DFT results

the reaction Al(CH3)2ClI* → Al(CH3)2Cl* + I* on Al-terminated Al3Ta(110); harmonic transition-state theory on RPBE//rev-vdW-DF2 (remark: an earlier saddle may be higher; only an estimate, as no saddle converged); decadic logarithm of the forward rate coefficient in s⁻¹ at 200 °C 7.3; decadic logarithm of the forward rate coefficient in s⁻¹ at 300 °C 8.0; decadic logarithm of the forward rate coefficient in s⁻¹ at 400 °C 8.5; log10 of the site-normalized backward rate constant in s⁻¹ at unit coverages, 300 °C 7.2
reaction Al(N(CH3)2)(MeCp)* → Al(MeCp)* + N(CH3)2* on Al/Sc-terminated Al3Sc(111); harmonic transition-state theory on r²SCAN+rVV10//rev-vdW-DF2 (remark: the same calculation in rev-vdW-DF2 missed its lab check on barriers); decadic logarithm of the forward rate coefficient in s⁻¹ at 200 °C 5.6; decadic logarithm of the forward rate coefficient in s⁻¹ at 300 °C 7.0; decadic logarithm of the forward rate coefficient in s⁻¹ at 400 °C 8.0; log10 of the site-normalized backward rate constant in s⁻¹ at unit coverages, 300 °C 7.6
reaction CH3O* → HCHO* + H* on Si-terminated ZrSi2(021) (axes c < a < b); harmonic transition-state theory on r²SCAN+rVV10//rev-vdW-DF2 (remark: the same calculation in rev-vdW-DF2 missed its lab check on barriers); decadic logarithm of the forward rate coefficient in s⁻¹ at 200 °C -4.6; decadic logarithm of the forward rate coefficient in s⁻¹ at 300 °C -1.7; decadic logarithm of the forward rate coefficient in s⁻¹ at 400 °C 0.3; log10 of the site-normalized backward rate constant in s⁻¹ at unit coverages, 300 °C 1.5
transfer of an acetylacetonate ligand from Ru(acac)(CO)* to the Ru(10-11) surface, leaving Ru(CO)*, acac: acetylacetonate; harmonic transition-state theory on optB88-vdW//rev-vdW-DF2 (remark: the same calculation in rev-vdW-DF2 missed its lab check on barriers; the barrier may be too low, as DFT didn't follow the whole path); decadic logarithm of the forward rate coefficient in s⁻¹ at 200 °C 4.9; decadic logarithm of the forward rate coefficient in s⁻¹ at 300 °C 6.3; decadic logarithm of the forward rate coefficient in s⁻¹ at 400 °C 7.4; log10 of the site-normalized backward rate constant in s⁻¹ at unit coverages, 300 °C 5.8
decomposition of surface-bound (CH3)3CNH2 to surface-bound CH3C(CH2)(CH3)NH2 and H on Rh(111) with 7.9 coadsorbed NH per nm², 1.01 nm² cell; harmonic transition-state theory on optB88-vdW//rev-vdW-DF2 (remark: the same calculation in rev-vdW-DF2 missed its lab check on clean surfaces' barriers; the layer rearranges into a higher form than its reference, and a lower one may exist; may be too fast, as any rise to the separated fragments isn't counted); decadic logarithm of the forward rate coefficient in s⁻¹ at 200 °C -6.1; decadic logarithm of the forward rate coefficient in s⁻¹ at 300 °C -3.1; decadic logarithm of the forward rate coefficient in s⁻¹ at 400 °C -0.9; log10 of the reactive sticking coefficient at 300 °C, neglecting site blocking by the layer -14.3
dissociation of adsorbed C2H2 into adsorbed CHC and adsorbed H on the Si-terminated (021) surface of C49-TiSi2 (indexed with a < c < b); harmonic transition-state theory on r²SCAN+rVV10//rev-vdW-DF2 (remark: the same calculation in rev-vdW-DF2 missed its lab check on barriers); decadic logarithm of the forward rate coefficient in s⁻¹ at 200 °C 8.4; decadic logarithm of the forward rate coefficient in s⁻¹ at 300 °C 9.3; decadic logarithm of the forward rate coefficient in s⁻¹ at 400 °C 9.9; log10 of the site-normalized backward rate constant in s⁻¹ at unit coverages, 300 °C 9.1; log10 of the reaction probability per gas-surface collision at 300 °C 0.0
reaction Ir(MeCp)(cod)* + H* → Ir(cod)* + MeCpH* on Ir(211), MeCpH: 1-methylcyclopentadiene, cod: 1,5-cyclooctadiene; harmonic transition-state theory on optB88-vdW//rev-vdW-DF2 (remark: the same calculation in rev-vdW-DF2 missed its lab check on barriers; a much lower path may exist); log10 of the forward rate constant in s⁻¹ at 200 °C, per site at unit coverages -1.4; log10 of the forward rate constant in s⁻¹ at 300 °C, per site at unit coverages 1.3; log10 of the forward rate constant in s⁻¹ at 400 °C, per site at unit coverages 3.1; log10 of the site-normalized backward rate constant in s⁻¹ at unit coverages, 300 °C -10.4
the reaction SiH3SiH2* → SiH3* + SiH2* on W(110); harmonic transition-state theory on r²SCAN+rVV10//rev-vdW-DF2 (remark: the same calculation in rev-vdW-DF2 missed its lab check on barriers; an adsorbate has partly split; the path may rise further; the barrier may be far too high, as the path may not begin at the reactant's lowest pose; only an estimate, as no saddle converged; further bonds break past the saddle); decadic logarithm of the forward rate coefficient in s⁻¹ at 200 °C -12.4; decadic logarithm of the forward rate coefficient in s⁻¹ at 300 °C -7.8; decadic logarithm of the forward rate coefficient in s⁻¹ at 400 °C -4.6
the reaction Ir(CH2CHCH)(CO)3* → Ir(CO)3* + CH2CHCH* on Si-terminated IrSi(011) (axes b < a < c); harmonic transition-state theory on optB88-vdW//rev-vdW-DF2 (remark: the same calculation in rev-vdW-DF2 missed its lab check on barriers; a lower path, on which other bonds change too, may exist); decadic logarithm of the forward rate coefficient in s⁻¹ at 200 °C 2.5; decadic logarithm of the forward rate coefficient in s⁻¹ at 300 °C 4.1; decadic logarithm of the forward rate coefficient in s⁻¹ at 400 °C 5.2; log10 of the site-normalized backward rate constant in s⁻¹ at unit coverages, 300 °C -4.7
surface decomposition of CH3Br* to CH3* + Br* on the Si termination of tetragonal-phase WSi2(112); harmonic transition-state theory on RPBE//rev-vdW-DF2; decadic logarithm of the forward rate coefficient in s⁻¹ at 200 °C 5.9; decadic logarithm of the forward rate coefficient in s⁻¹ at 300 °C 7.0; decadic logarithm of the forward rate coefficient in s⁻¹ at 400 °C 7.7; log10 of the site-normalized backward rate constant in s⁻¹ at unit coverages, 300 °C -13.2; log10 of the reaction probability per gas-surface collision at 300 °C -8.4
(CH3)3CNH* → (CH3)3CN* + H* on the Mo/Si-terminated (110) surface of tetragonal MoSi2; harmonic transition-state theory on rev-vdW-DF2 (remark: this method missed its lab check on barriers); decadic logarithm of the forward rate coefficient in s⁻¹ at 200 °C 8.0; decadic logarithm of the forward rate coefficient in s⁻¹ at 300 °C 8.9; decadic logarithm of the forward rate coefficient in s⁻¹ at 400 °C 9.6; log10 of the site-normalized backward rate constant in s⁻¹ at unit coverages, 300 °C 0.9
reaction Ni(iPr-amd)2* → Ni(CH3CH(CH2)NC(CH3)NCH(CH3)CH3)(iPr-amd)* + H* on Al/Ni-terminated NiAl(110) precovered with 2.4 CH3 per nm², 1.64 nm² cell, iPr-amd: N,N'-diisopropylacetamidinate; harmonic transition-state theory on rev-vdW-DF2 (remark: this method missed its lab check on clean surfaces' barriers; may be too fast, as any rise to the separated fragments isn't counted); decadic logarithm of the forward rate coefficient in s⁻¹ at 200 °C 2.5; decadic logarithm of the forward rate coefficient in s⁻¹ at 300 °C 4.3; decadic logarithm of the forward rate coefficient in s⁻¹ at 400 °C 5.6